Calculated properties

When orthorhombic TbCuB$_5$O$_{10}$ (space group Ibam, No. 72) is calculated with DFT (r2SCAN), the effective hole mass parallel to b is 4.2 m₀, the hole eff. mass (a direction) is 12 m₀ and the hole eff. mass (c direction) is 18 m₀. We ran DFT (r2SCAN) on triclinic SrCuHg$_2$F$_8$ (space group P$\bar{1}$, No. 2) and found that its hole eff. mass (a direction) is 6.7 m₀. When monoclinic MnInTeO$_6$ (space group Pc, No. 7) is calculated with r2SCAN+U, the hole effective mass at 10° from the a axis is 1.8 m₀, the effective hole mass parallel to b is 2.1 m₀ and the effective hole mass along a direction tilted 10° from the normal to the a–b plane is 5.8 m₀. When monoclinic Rb$_2$KScBr$_6$ (space group P2$_1$/c, No. 14) is calculated with r2SCAN+rVV10, the effective hole mass parallel to b is 18 m₀, the hole effective mass m$_h$* at 2° from the (100) normal is 24 m₀ and the m$_h$* (2° from c) is 26 m₀. When monoclinic ZnTi(BO$_3$)$_2$ (space group P2$_1$/c, No. 14) is calculated with DFT (r2SCAN), the hole effective mass m$_h$* at 28° from the (100) normal is 1.7 m₀, the hole effective mass m$_h$* at 8° to the [10$\bar{1}$] axis is 6.2 m₀ and the effective hole mass parallel to b is 6.2 m₀. We ran DFT (r2SCAN) on rhombohedral Na$_4$Sc$_3$InS$_8$ (space group R$\bar{3}$m, No. 166) and found that its hole effective mass m$_h$* in the (001) plane is 0.70 m₀ and its hole eff. mass (c direction) is 6.5 m₀. We ran DFT (r2SCAN) on triclinic Hf$_{15}$SiO$_{32}$ (space group P1, No. 1) and found that its hole effective mass m$_h$* at 25° to the [1$\bar{1}$0] axis is 3.4 m₀, its hole effective mass m$_h$* at 18° to the [01$\bar{1}$] axis is 4.5 m₀ and its hole effective mass m$_h$* at 8° to the [111] axis is 7.5 m₀. We ran r2SCAN+U on monoclinic Mn$_2$NbV$_3$O$_{12}$ (space group C2/m, No. 12) and found that its effective hole mass along a direction tilted 5° from the normal to the a–b plane is 0.84 m₀, its hole effective mass at 5° from the a axis is 1.3 m₀ and its effective hole mass parallel to b is 7.7 m₀. When monoclinic VP$_4$ (space group C2/c, No. 15) is calculated with DFT (r2SCAN), the m$_h$* (5° from c) is 0.50 m₀, the hole effective mass m$_h$* at 5° from the (100) normal is 1.4 m₀ and the effective hole mass parallel to b is 2.1 m₀. We ran r2SCAN+U on triclinic Ba$_2$Co(AsO$_4$)$_2$ (space group P$\bar{1}$, No. 2) and found that its hole effective mass at 2° from the a axis is 5.9 m₀ and its hole effective mass m$_h$* at 9° to the [011] axis is 27 m₀. We ran r2SCAN+rVV10 on rhombohedral CsRbBi (space group R3m, No. 160) and found that its hole effective mass m$_h$* in the (001) plane is 6.1 m₀ and its hole eff. mass (c direction) is 1.3 m₀. We ran r2SCAN+rVV10 on Rb2ScInTe4 (space group I-42m) and found that its hole effective mass m$_h$* in the (001) plane is 1.2 m₀ and its hole eff. mass (c direction) is 2.9 m₀.